Computed values

formula & system & functional & remark & relative energy of the final state, referenced to the neutral passivated site and a Si0.75Ge0.25 VBM hole [eV] \\
\hline
threefold-coordinated Si with back bonds to one Ge, one O and one Si near the interface of HfO2/SiO2 on Si-strained Si0.75Ge0.25(001) & 0.6 Å into the Si0.75Ge0.25 from interface 1, the upper (001) face of Si0.75Ge0.25 against SiO2, total charge +1, reaction: Si-H → H in one of that atom's back bonds & DFT-HSE06 & one path at one site in one model; the end is hardly a minimum; this method missed its lab check & 2.05 \\